* Fe4GaS8 (F-43m), (210) slab: r2SCAN surface energy 0.29 J/m2
* CoGaVO4 (Imma): r²SCAN+U formation energy from the elements -2.07 eV atom⁻¹
* Ba3B2Te6 (R-3c): diffusion Monte Carlo on cohesion (with LDA's fixed nodes) E_coh (DMC) 3.95 eV atom⁻¹
* RhVS3 (R-3): r²SCAN+rVV10 total magnetic moment per atom 0.40 μB per atom
* Hg2CdTe2S (Cmc2_1): r²SCAN+rVV10 formation energy from the elements -0.31 eV atom⁻¹
* ScCrO4 (I4_1/amd): r²SCAN+U density ρ 3.84 g/cm^3, decomposition energy (negative if stable) 59 meV per atom
* CrSn3P4 (P1): r²SCAN+rVV10 average volume per atom 20.1 Å³ per atom
* Ca4Cu2ZnSn5 (Pm): r2SCAN bulk modulus 53 GPa
* MnFeCo (I4mm), (110) slab: r2SCAN workfunction 4.61 eV
* BiMo2O6 (C2/c): r²SCAN+rVV10 density ρ 7.31 g/cm^3, cohesive energy 5.47 eV atom⁻¹, electronic DOS g(EF) 0.316 per eV per atom
* Zr2Nb6Fe11 (P-6m2), (10-11) slab: r2SCAN surface energy 2.52 J/m2
* K5Ti2F13 (Cm): r2SCAN formation energy from the elements -3.43 eV atom⁻¹
* Li2MgFeO4 (C222_1): r²SCAN+U (remark: the magnetic order is undecided) maximum local moment m_max 3.36 Bohr magnetons, magnetization 0.67 T, energy by which FM order is favored over the best competing order 0.0 meV per magnetic atom
* K2CoO3 (Cmce): HSE06 maximum local moment m_max 2.96 Bohr magnetons, magnetization 0.00 T, energy by which FM order is favored over the best competing order -204 meV per magnetic atom
* Sr2NiN2 (I4/mmm): r2SCAN density ρ 4.79 g/cm^3, decomposition energy (negative if stable) -65 meV per atom, cohesive energy 4.29 eV atom⁻¹
* Co2Be (Pnma), (100) slab: r2SCAN (remark: perhaps lowered by a distortion) surface energy 2.25 J/m2